Formula & System & Method & Remark & Result \\
\hline
amorphous ternary oxide containing gallium and zinc in a mole ratio of 1 to 5 & Zn atom (bonded to 5 O; 3.87 Å from the defect) at interstitial H (charge -1; as a hydroxyl; nearest metals Zn at 2.4 Å, Zn at 2.4 Å, Zn at 2.6 Å, Zn at 2.6 Å and Zn at 3.3 Å) & DFT (r2SCAN) & such values missed their lab check; a learned potential made the glass; it may ionize in a larger cell; metals trap two of the electrons, and in HSE06 such forms are almost never as stable as charge +1; includes a lasting rearrangement of the glass & quadrupole coupling C_Q of ⁶⁷Zn 28.3 MHz; field-gradient asymmetry η 0.87 \\
hydroxylated monoclinic ZrO2(-111), with 4.5 bridging OH per nm² & reaction Ru(tmm)(CO)3 → Ru(tmm)(CO)2* + CO (Ru(tmm)(CO)3 = tricarbonyl(trimethylenemethane)ruthenium) at a full inhibitor layer of bis(dimethylamino)dimethylsilane (bound by SiMe2(NMe2)2 + H* → SiC4H12N* + C2H7N; 2.3 per nm²), 1.33 nm² cell, gas at 10 Pa & transition-state theory on HSE06-D3(BJ)//r2SCAN+rVV10 & not checked against measurements; from a constrained structure, not a true saddle; the final products' energy is unknown; the reference layer relaxed to a lower form; with estimated vibrations & log10 of the net rate per site in s⁻¹, ignoring competing reactions (150 °C) -68.8; log10 of the net rate per site in s⁻¹, ignoring competing reactions (250 °C) -55.8; log10 of the net rate per site in s⁻¹, ignoring competing reactions (350 °C) -47.0 \\
gaseous Hf(OC6H5)Cl3 & - & ωB97X-D3(BJ) & - & dipole moment 2.77 D \\
α-GeTe & interstitial nitrogen & HSE06 + a hydrogenic model with r2SCAN's band mass & a lower state may be missing; spin-orbit coupling matters here, and is left out; this method missed its lab check & transition level above valence band (0/-1) 0.00 eV; transition level below conduction band (0/-1) 0.72 eV \\